Simulation summary

An In atom (bonded to 6 O; to 5 O without the defect; 2.61 Å from the defect) at an O vacancy holding two H (charge 0; as two H on metals; the missing O was bonded to 4 In; nearest metals In at 1.7 Å, In at 2.4 Å, In at 2.4 Å, In at 2.8 Å and Zn at 3.7 Å) in amorphous oxide of In and Zn in the atomic ratio 2:1 was studied in r2SCAN meta-GGA (remark: such values missed their lab check, which had only other elements; a learned potential made the glass; includes a lasting rearrangement of the glass), where its ¹¹⁵In quadrupolar coupling constant C_Q equals 361 MHz and its EFG tensor asymmetry equals 0.58.
An In atom (bonded to 5 O at 2.09 to 2.17 Å) in amorphous oxide of In and Zn in the atomic ratio 5:1 (defect-free, quenched sample 7) was studied in HSE06 on r²SCAN geometries (remark: such values missed their lab check, which had only other elements; a learned potential made the glass), where its ¹¹⁵In quadrupolar coupling constant C_Q equals 221 MHz.
An In atom (bonded to 6 O at 2.02 to 2.38 Å) in amorphous oxide of In and Ga in the atomic ratio 3:1 (defect-free, quenched sample 8) was studied in r2SCAN meta-GGA (remark: such values missed their lab check, which had only other elements; a learned potential made the glass), where its ¹¹⁵In quadrupolar coupling constant C_Q equals -324 MHz and its EFG tensor asymmetry equals 0.76.
Within r2SCAN meta-GGA, an In atom (bonded to 5 O; 2.67 Å from the defect) at an O vacancy holding two H (charge +2; as one H on metal and a hydroxyl; the missing O was bonded to 1 In and 2 Ga; nearest metals Ga at 1.9 Å, Ga at 2.2 Å, In at 2.8 Å, In at 3.4 Å and In at 3.5 Å) in non-crystalline In–Ga–Zn oxide with [In]:[Ga]:[Zn] = 3:1:1 (remark: such values missed their lab check, which had only other elements; a learned potential made the glass) is found to have a ¹¹⁵In quadrupolar coupling constant C_Q of -274 MHz and an EFG tensor asymmetry of 0.58.